First-principles data

1. Mn2GaPaO6 in R3: r2SCAN, for one domain at 0 K magnitude of the longitudinal piezoelectric coefficient d_33 along c 8.9 pC/N
2. Ni2Mo3O8 in P63mc: r2SCAN+U, for one domain at 0 K magnitude of the longitudinal piezoelectric coefficient d_33 along c 0.5 pC/N